{"compound": "Co3TaB2", "space_group": "P6/mmm", "method": "TASK", "N(E) within ~0.2 eV of EF [states/eV per atom]": 0.439}
{"compound": "MgAu5P", "space_group": "P4/mmm", "method": "DFT-r2SCAN", "N(E) within ~0.2 eV of EF [states/eV per atom]": 0.322}
{"compound": "RuNiCo4", "space_group": "C2/m", "system": "on the lattice of RuIrCo4", "method": "DFT (LDA)", "N(E) within ~0.2 eV of EF [states/eV per atom]": 1.716, "spin polarization near the Fermi level [%]": -48.27, "maximum site-projected spin moment [μB]": 1.808}
{"compound": "Ag3Cu2Pd2", "space_group": "Cm", "system": "ε_biax = +3% in the (010) plane, all other strains zero", "method": "DFT-PBEsol", "N(E) within ~0.2 eV of EF [states/eV per atom]": 0.314, "strain energy Es [meV atom⁻¹]": 22.59, "avg. in-plane stress (+ = tension) [GPa]": 7.742}
{"compound": "γ-AlTi", "space_group": "P4/mmm", "system": "under +4.5% shear between [110] and [001]", "method": "BLYP", "N(E) within ~0.2 eV of EF [states/eV per atom]": 0.930, "average electron speed at the Fermi level [10⁵ m/s]": 3.575, "strain energy Es [meV atom⁻¹]": 10.19, "shear stress σs [GPa]": 4.280}
{"compound": "Pd2Se3", "space_group": "R-3", "method": "DFT (LDA)", "N(E) within ~0.2 eV of EF [states/eV per atom]": 0.532}
{"compound": "RuMn3Ti4", "space_group": "Pmmm", "method": "DFT-r2SCAN", "remark": "doubtful", "N(E) within ~0.2 eV of EF [states/eV per atom]": 0.707, "spin polarization near the Fermi level [%]": -70.01, "maximum site-projected spin moment [μB]": 1.540}
{"compound": "In2AgAu2Cu", "space_group": "R3m", "method": "DFT-HSE06", "N(E) within ~0.2 eV of EF [states/eV per atom]": 0.367}